Simulation summary

Fd-3m Ge with [Te_Ge] = 1.4×10²¹ cm⁻³ (3.12% of lattice sites), periodic charge-neutral doping, pristine r2SCAN lattice constants, SOC not included, using the L-valley conduction band edge by DFT-r2SCAN (remark: the same calculation in HSE06 missed its lab check; the sampled k-points may miss some valleys) -> rise of the absorption edge (undoped host with as many electrons in jellium) 0.769 eV, optical effective mass (undoped host with as many electrons in jellium) 0.247 m_e, unscreened plasma energy (undoped host with as many electrons in jellium) 3.91 eV
GaN in the P63mc structure containing 6.1×10²⁰ beryllium impurities per cubic centimeter on 1.39% of the gallium lattice positions, without spin-orbit coupling, periodic arrangement of neutral dopant atoms, undoped bulk r2SCAN cell dimensions by DFT-r2SCAN (remark: the same calculation in HSE06 missed its lab check) -> rise of the absorption edge 0.151 eV, optical effective mass of the holes 1.51 m_e, unscreened plasma energy 0.747 eV
boron-doped germanium (Fd-3m) with a substitutional dopant concentration of 2.0×10²⁰ cm⁻³ (0.463 at.%), periodic charge-neutral doping, pristine r2SCAN lattice constants, SOC not included, using the L-valley conduction band edge by TASK on r2SCAN geometries (remark: the same calculation in HSE06 missed its lab check) -> rise of the absorption edge 0.318 eV, optical effective mass of the holes 0.240 m_e, unscreened plasma energy 1.08 eV
bismuth-doped germanium (Fd-3m) with a substitutional dopant concentration of 3.4×10²⁰ cm⁻³ (0.781 at.%), periodic charge-neutral doping, pristine r2SCAN lattice constants, SOC not included, using the L-valley conduction band edge by DFT-r2SCAN (remark: the same calculation in HSE06 missed its lab check) -> rise of the absorption edge (undoped host with as many electrons in rigid bands) 0.373 eV, optical effective mass (undoped host with as many electrons in rigid bands) 0.146 m_e, unscreened plasma energy (undoped host with as many electrons in rigid bands) 1.80 eV
Mg-doped GaN (P63mc, 2.78% of Ga sites substituted, 1.2×10²¹ cm⁻³), without spin-orbit coupling, periodic arrangement of neutral dopant atoms, undoped bulk r2SCAN cell dimensions by TASK on r2SCAN geometries (remark: the same calculation in HSE06 missed its lab check) -> rise of the absorption edge 0.294 eV, optical effective mass of the holes 1.56 m_e, unscreened plasma energy 1.04 eV
Ga-site-doped GaAs (F-43m) with 6.9×10²⁰ Sn atoms per cm³ (3.12% of that sublattice), without spin-orbit coupling, periodic arrangement of neutral dopant atoms, undoped bulk r2SCAN cell dimensions by LAK on r2SCAN geometries (remark: the same calculation in HSE06 missed its lab check) -> rise of the absorption edge (undoped host with as many electrons in rigid bands) 0.644 eV, optical effective mass (undoped host with as many electrons in rigid bands) 0.212 m_e, unscreened plasma energy (undoped host with as many electrons in rigid bands) 2.11 eV
aluminum-doped germanium (Fd-3m) with a substitutional dopant concentration of 2.0×10²⁰ cm⁻³ (0.463 at.%), periodic charge-neutral doping, pristine r2SCAN lattice constants, SOC not included, using the L-valley conduction band edge by TASK on r2SCAN geometries (remark: the same calculation in HSE06 missed its lab check) -> rise of the absorption edge (undoped host with as many holes in rigid bands) 0.332 eV, optical effective mass (undoped host with as many holes in rigid bands) 0.238 m_e, unscreened plasma energy (undoped host with as many holes in rigid bands) 1.08 eV
As-site-doped InAs (F-43m) with 6.6×10²⁰ Te atoms per cm³ (3.7% of that sublattice), neutral dopant repeated periodically, cell clamped at the dopant-free r2SCAN+rVV10 lattice, SO coupling ignored by DFT-r2SCAN (remark: the same calculation in HSE06 missed its lab check; the sampled k-points may miss some valleys) -> rise of the absorption edge (undoped host with as many electrons in jellium) 1.438 eV, optical effective mass (undoped host with as many electrons in jellium) 0.238 m_e, unscreened plasma energy (undoped host with as many electrons in jellium) 1.95 eV
Se-doped GaN (P63mc, 2.78% of N sites substituted, 1.2×10²¹ cm⁻³), without spin-orbit coupling, periodic arrangement of neutral dopant atoms, undoped bulk r2SCAN cell dimensions by LAK on r2SCAN geometries (remark: the same calculation in HSE06 missed its lab check) -> rise of the absorption edge (undoped host with as many electrons in rigid bands) 1.488 eV, optical effective mass (undoped host with as many electrons in rigid bands) 0.460 m_e, unscreened plasma energy (undoped host with as many electrons in rigid bands) 1.91 eV
GaAs (F-43m) with Ge on 3.12% of the As sites (6.9×10²⁰ cm⁻³), periodic array of neutral dopants, at the undoped r2SCAN lattice, no spin-orbit coupling by TASK on r2SCAN geometries (remark: the same calculation in HSE06 missed its lab check) -> rise of the absorption edge 0.341 eV, optical effective mass of the holes 0.395 m_e, unscreened plasma energy 1.55 eV
crystalline InGaZnO4 (R3m) containing 7.7×10²⁰ cm⁻³ of substitutional Sb on 6.25% of the Zn positions, Ga and Zn on separate crystal planes, periodically arranged neutral dopants, cell fixed to the undoped r2SCAN one, site point group m, spin-orbit interaction omitted by TASK on r2SCAN geometries (remark: the same calculation in HSE06 missed its lab check) -> rise of the absorption edge (undoped host with as many electrons in rigid bands) 0.922 eV, optical effective mass (undoped host with as many electrons in rigid bands) 0.402 m_e, unscreened plasma energy (undoped host with as many electrons in rigid bands) 1.62 eV
SnO2 (space group P42/mnm) with 2.08% of the Sn atoms replaced by W (5.7×10²⁰ cm⁻³), without spin-orbit coupling, periodic arrangement of neutral dopant atoms, undoped bulk r2SCAN cell dimensions by LAK on r2SCAN geometries (remark: the same calculation in HSE06 missed its lab check) -> rise of the absorption edge (undoped host with as many electrons in rigid bands) 0.990 eV, optical effective mass (undoped host with as many electrons in rigid bands) 0.350 m_e, unscreened plasma energy (undoped host with as many electrons in rigid bands) 1.50 eV
Ga-site-doped GaAs (F-43m) with 6.9×10²⁰ Cd atoms per cm³ (3.12% of that sublattice), without spin-orbit coupling, periodic arrangement of neutral dopant atoms, undoped bulk r2SCAN cell dimensions by LAK on r2SCAN geometries (remark: the same calculation in HSE06 missed its lab check) -> rise of the absorption edge 0.322 eV, optical effective mass of the holes 0.437 m_e, unscreened plasma energy 1.47 eV
Fd-3m Ge with [Bi_Ge] = 1.4×10²¹ cm⁻³ (3.12% of lattice sites), periodic charge-neutral doping, pristine r2SCAN lattice constants, SOC not included, using the L-valley conduction band edge by HSE06 on r2SCAN geometries (remark: this method missed its lab check) -> rise of the absorption edge (undoped host with as many electrons in rigid bands) 0.596 eV, optical effective mass (undoped host with as many electrons in rigid bands) 0.203 m_e, unscreened plasma energy (undoped host with as many electrons in rigid bands) 3.05 eV
aluminum-doped germanium (Fd-3m) with a substitutional dopant concentration of 6.8×10²⁰ cm⁻³ (1.56 at.%), periodic charge-neutral doping, pristine r2SCAN lattice constants, SOC not included, using the L-valley conduction band edge by DFT-r2SCAN (remark: the same calculation in HSE06 missed its lab check) -> rise of the absorption edge (undoped host with as many holes in rigid bands) 0.637 eV, optical effective mass (undoped host with as many holes in rigid bands) 0.287 m_e, unscreened plasma energy (undoped host with as many holes in rigid bands) 1.81 eV
P-site-doped InP (F-43m) with 6.1×10²⁰ Si atoms per cm³ (3.12% of that sublattice), neutral dopant repeated periodically, cell clamped at the dopant-free r2SCAN+rVV10 lattice, SO coupling ignored by HSE06 on r2SCAN geometries (remark: this method missed its lab check) -> rise of the absorption edge 0.234 eV, optical effective mass of the holes 0.494 m_e, unscreened plasma energy 1.31 eV
Ga-site-doped GaAs (F-43m) with 6.9×10²⁰ Mg atoms per cm³ (3.12% of that sublattice), without spin-orbit coupling, periodic arrangement of neutral dopant atoms, undoped bulk r2SCAN cell dimensions by LAK on r2SCAN geometries (remark: the same calculation in HSE06 missed its lab check) -> rise of the absorption edge (undoped host with as many holes in rigid bands) 0.415 eV, optical effective mass (undoped host with as many holes in rigid bands) 0.426 m_e, unscreened plasma energy (undoped host with as many holes in rigid bands) 1.49 eV
heavily doped InGaZnO4 (R3m) in which 3.1×10²¹ titanium atoms per cm³ replace 25% of the zinc atoms, Ga and Zn ordered into separate layers, periodic impurities in the neutral charge state, lattice vectors from r2SCAN before doping, SOC off by LAK on r2SCAN geometries (remark: the same calculation in HSE06 missed its lab check; dopant states pin the Fermi level, so the carrier count is an estimate) -> rise of the absorption edge (undoped host with as many electrons in rigid bands) 1.764 eV, optical effective mass (undoped host with as many electrons in rigid bands) 0.610 m_e, unscreened plasma energy (undoped host with as many electrons in rigid bands) 2.35 eV
Fd-3m Ge with [Al_Ge] = 1.4×10²¹ cm⁻³ (3.12% of lattice sites), periodic charge-neutral doping, pristine r2SCAN lattice constants, SOC not included, using the L-valley conduction band edge by DFT-r2SCAN (remark: the same calculation in HSE06 missed its lab check) -> rise of the absorption edge (undoped host with as many holes in rigid bands) 0.923 eV, optical effective mass (undoped host with as many holes in rigid bands) 0.316 m_e, unscreened plasma energy (undoped host with as many holes in rigid bands) 2.44 eV
SnO2 (space group P42/mnm) with 2.08% of the Sn atoms replaced by Ta (5.7×10²⁰ cm⁻³), without spin-orbit coupling, periodic arrangement of neutral dopant atoms, undoped bulk r2SCAN cell dimensions by TASK on r2SCAN geometries (remark: the same calculation in HSE06 missed its lab check) -> rise of the absorption edge (undoped host with as many electrons in rigid bands) 0.956 eV, optical effective mass (undoped host with as many electrons in rigid bands) 0.358 m_e, unscreened plasma energy (undoped host with as many electrons in rigid bands) 1.49 eV
SnO2 (P42/mnm) with H on 1.56% of the O sites (8.6×10²⁰ cm⁻³), periodic array of neutral dopants, at the undoped r2SCAN lattice, no spin-orbit coupling by DFT-r2SCAN (remark: the same calculation in HSE06 missed its lab check) -> rise of the absorption edge (undoped host with as many electrons in rigid bands) 1.279 eV, optical effective mass (undoped host with as many electrons in rigid bands) 0.377 m_e, unscreened plasma energy (undoped host with as many electrons in rigid bands) 1.78 eV
In-site-doped InP (F-43m) with 7.3×10²⁰ Be atoms per cm³ (3.7% of that sublattice), neutral dopant repeated periodically, cell clamped at the dopant-free r2SCAN+rVV10 lattice, SO coupling ignored by LAK on r2SCAN geometries (remark: the same calculation in HSE06 missed its lab check) -> rise of the absorption edge (undoped host with as many holes in rigid bands) 0.347 eV, optical effective mass (undoped host with as many holes in rigid bands) 0.555 m_e, unscreened plasma energy (undoped host with as many holes in rigid bands) 1.34 eV
F-43m GaAs with [Sn_Ga] = 1.4×10²¹ cm⁻³ (6.25% of Ga sites), without spin-orbit coupling, periodic arrangement of neutral dopant atoms, undoped bulk r2SCAN cell dimensions by HSE06 on r2SCAN geometries (remark: this method missed its lab check) -> rise of the absorption edge (undoped host with as many electrons in rigid bands) 0.907 eV, optical effective mass (undoped host with as many electrons in rigid bands) 0.235 m_e, unscreened plasma energy (undoped host with as many electrons in rigid bands) 2.84 eV
heavily doped InGaZnO4 (R3m) in which 3.1×10²¹ fluorine atoms per cm³ replace 6.25% of the oxygen atoms, crystal with Ga and Zn in separate layers, periodic array of neutral dopants, site beside 1 Ga and 3 Zn, at the undoped r2SCAN lattice, site symmetry 3m, no spin-orbit coupling by HSE06 on r2SCAN geometries (remark: this method missed its lab check; another form is close in energy, and other methods may prefer it) -> rise of the absorption edge (undoped host with as many electrons in rigid bands) 2.012 eV, optical effective mass (undoped host with as many electrons in rigid bands) 0.637 m_e, unscreened plasma energy (undoped host with as many electrons in rigid bands) 2.58 eV